Crystal	Symmetry	System	Method	Remark	Result
tetragonal Ca4 Fe1 O5(110) surface	I4/m	10.4 Å thick	HSE06	doubtful	conduction band minimum below the vacuum level 0.88 eV
KCaBr3	R-3	-	HSE06	-	volume per atom 37.1 Å^3/atom